DFT results

Crystal & Symmetry & Case & Theory & Surface energy [J m⁻²] \\
\hline
YSb3O9 & P21/m & (10-2) surface & r2SCAN & 1.10 \\